## intermediate complex in the ligand exchange WOF4 + AlCl3 → WOClF3 + AlCl2F in the gas phase, singlet, with both the old and the new bonds
ωB97X-D3(BJ) results
length of the W–F bond that is cleaved in the reaction: 2.22 angstrom
Mayer bond order of the W–F bond broken in the reaction: 0.27
length of the Al–Cl bond that is cleaved in the reaction: 2.29 angstrom
Mayer bond order of the Al–Cl bond broken in the reaction: 0.63
tungsten–chlorine distance for the bond that the reaction forms: 2.46 angstrom
W-Cl Mayer bond order (bond formed by the reaction): 0.64

## CHC* → C2* + H* on Si-precovered Co/Si-terminated CoSi(100) (13.7 Si/nm²), 1.17 nm² cell
harmonic transition-state theory on RPBE//rev-vdW-DF2 results
remark: the surface itself rearranges; the layer rearranges into a higher form than its reference, and a lower one may exist
common logarithm of the rate constant of the back reaction in s⁻¹ per site, at 300 °C and unit coverages: 2.1